Crystal  Symmetry  Case  Functional  Remark  Result
Ni2Pd3Fe3Mn2  P4mm  -  HSE  not the ground state  density of states within about 0.2 eV of the Fermi level 0.347 states/eV per atom; spin polarisation near the Fermi level -40.97 %; largest spin moment on one atom 4.318 μB
Pd2HfSi2  I4/mmm  -  LDA  -  density of states within about 0.2 eV of the Fermi level 0.504 states/eV per atom
Cu3Ca2  -  film with its surfaces parallel to the (10-10) planes, thickness ~11 Å, Li replacing the outermost Ca atoms  HSE  doubtful  density of states within about 0.2 eV of the Fermi level 0.516 states/eV per atom
Au2NiMo  P4mm  (110) surface, 5.8 Å slab  GGA-PBEsol  -  density of states within about 0.2 eV of the Fermi level 1.000 states/eV per atom